HSE06 + spin-orbit coupling predicts that n-type carriers in L21 Ru₂TiGe has a Seebeck coefficient at 900 K (doping 1e+18 per cm³) of 179 μV/K, a Seebeck coefficient at 900 K (doping 1e+19 per cm³) of -457 μV/K, a Seebeck coefficient at 900 K (doping 1e+20 per cm³) of -415 μV/K and a Seebeck coefficient at 900 K (doping 1e+21 per cm³) of -241 μV/K.

r2SCAN + spin-orbit coupling predicts that n-type carriers in trigonal MoNiP₈ (space group P3̄1c, No. 163) (remark: The undoped crystal's own electrons and holes change the coefficient by 10 μV/K or more up to 10²⁰ per cm³ at 300 K, up to 10²¹ at 600 K and up to 10²¹ at 900 K, and the second set's often at heavier doping and lower temperature too. Those values, of which some even have their sign reversed, hang on the overlap, and on giving electrons and holes the same relaxation time. r2SCAN can close a real gap) has a Seebeck coefficient at 900 K (doping 1e+18 per cm³) of 13 μV/K, a Seebeck coefficient at 900 K (doping 1e+19 per cm³) of 12 μV/K, a Seebeck coefficient at 900 K (doping 1e+20 per cm³) of 7 μV/K and a Seebeck coefficient at 900 K (doping 1e+21 per cm³) of -34 μV/K.

r2SCAN + spin-orbit coupling gives holes in the valence band of hexagonal BeS (space group P6₃mc, No. 186) a Seebeck coefficient at 900 K (doping 1e+18 per cm³) of 725 μV/K, a Seebeck coefficient at 900 K (doping 1e+19 per cm³) of 527 μV/K, a Seebeck coefficient at 900 K (doping 1e+20 per cm³) of 332 μV/K and a Seebeck coefficient at 900 K (doping 1e+21 per cm³) of 157 μV/K.

r2SCAN + spin-orbit coupling predicts that n-type carriers in 19H-SiC (space group P3m1, No. 156) has a Seebeck coefficient at 900 K (doping 1e+18 per cm³) of -614 μV/K, a Seebeck coefficient at 900 K (doping 1e+19 per cm³) of -416 μV/K, a Seebeck coefficient at 900 K (doping 1e+20 per cm³) of -226 μV/K and a Seebeck coefficient at 900 K (doping 1e+21 per cm³) of -84 μV/K.